First-principles data

| crystal | space group | method | result |
|---|---|---|---|
| CaLa2Y4 | R-3m | DFT (r2SCAN) | plasma frequency 2.08 eV; rms Fermi velocity 2.70 ×10⁵ m/s; resistivity times mean free path 33.8 ×10⁻¹⁶ Ω m²; lowest plasma frequency 0.47 eV; highest plasma frequency 2.53 eV; resistivity times mean free path along best axis 23.0 ×10⁻¹⁶ Ω m² |
| Ba$_6$PdAg$_2$Au | P2$_1$/c | DFT (r2SCAN) | plasma frequency 1.69 eV; rms Fermi velocity 2.64 ×10⁵ m/s; resistivity times mean free path 48.8 ×10⁻¹⁶ Ω m²; lowest plasma frequency 1.46 eV; highest plasma frequency 1.91 eV; resistivity times mean free path along best axis 41.1 ×10⁻¹⁶ Ω m² |
| Mg$_2$TiGa | P4/mmm | DFT (r2SCAN) | plasma frequency 2.51 eV; rms Fermi velocity 4.46 ×10⁵ m/s; resistivity times mean free path 38.7 ×10⁻¹⁶ Ω m²; lowest plasma frequency 1.53 eV; highest plasma frequency 2.87 eV; resistivity times mean free path along best axis 31.2 ×10⁻¹⁶ Ω m² |
| AuSc$_4$TeSe$_2$ | P2/m | DFT (r2SCAN) | plasma frequency 2.86 eV; rms Fermi velocity 3.52 ×10⁵ m/s; resistivity times mean free path 22.5 ×10⁻¹⁶ Ω m²; lowest plasma frequency 2.31 eV; highest plasma frequency 3.17 eV; resistivity times mean free path along best axis 18.4 ×10⁻¹⁶ Ω m² |
| Y$_4$PTeSe$_2$ | P2/m | r²SCAN+rVV10 | plasma frequency 3.66 eV; rms Fermi velocity 6.04 ×10⁵ m/s; resistivity times mean free path 23.6 ×10⁻¹⁶ Ω m²; lowest plasma frequency 2.92 eV; highest plasma frequency 4.07 eV; resistivity times mean free path along best axis 19.5 ×10⁻¹⁶ Ω m² |
| ScMgPtAg | F$\bar{4}$3m | DFT (r2SCAN) | plasma frequency 6.09 eV; rms Fermi velocity 6.82 ×10⁵ m/s; resistivity times mean free path 9.38 ×10⁻¹⁶ Ω m² |
| La$_2$AuGe$_3$ | Fmmm | DFT (r2SCAN) | plasma frequency 2.71 eV; rms Fermi velocity 4.47 ×10⁵ m/s; resistivity times mean free path 34.0 ×10⁻¹⁶ Ω m²; lowest plasma frequency 2.23 eV; highest plasma frequency 2.96 eV; resistivity times mean free path along best axis 31.5 ×10⁻¹⁶ Ω m² |
| Zr$_6$NbAl$_5$ | P2/m | DFT (r2SCAN) | plasma frequency 2.36 eV; rms Fermi velocity 2.44 ×10⁵ m/s; resistivity times mean free path 23.1 ×10⁻¹⁶ Ω m²; lowest plasma frequency 2.20 eV; highest plasma frequency 2.45 eV; resistivity times mean free path along best axis 21.0 ×10⁻¹⁶ Ω m² |
| CsRb$_3$Na$_8$ | P3m1 | DFT (r2SCAN) | plasma frequency 3.11 eV; rms Fermi velocity 5.89 ×10⁵ m/s; resistivity times mean free path 31.0 ×10⁻¹⁶ Ω m²; lowest plasma frequency 2.85 eV; highest plasma frequency 3.23 eV; resistivity times mean free path along best axis 28.8 ×10⁻¹⁶ Ω m² |
| Ru$_3$ZnAl$_4$ | P4/mmm | DFT (r2SCAN) | plasma frequency 4.51 eV; rms Fermi velocity 6.23 ×10⁵ m/s; resistivity times mean free path 15.8 ×10⁻¹⁶ Ω m²; lowest plasma frequency 3.42 eV; highest plasma frequency 4.97 eV; resistivity times mean free path along best axis 13.4 ×10⁻¹⁶ Ω m² |
| La2Zn3Ga4Sn | P-4m2 | DFT (r2SCAN) | plasma frequency 3.07 eV; rms Fermi velocity 5.60 ×10⁵ m/s; resistivity times mean free path 33.2 ×10⁻¹⁶ Ω m²; lowest plasma frequency 1.93 eV; highest plasma frequency 3.50 eV; resistivity times mean free path along best axis 27.0 ×10⁻¹⁶ Ω m² |
| Tl$_2$Pb$_2$OsO$_6$ | C2/m | DFT (r2SCAN) | plasma frequency 1.32 eV; rms Fermi velocity 2.61 ×10⁵ m/s; resistivity times mean free path 78.3 ×10⁻¹⁶ Ω m²; lowest plasma frequency 0.98 eV; highest plasma frequency 1.69 eV; resistivity times mean free path along best axis 50.6 ×10⁻¹⁶ Ω m² |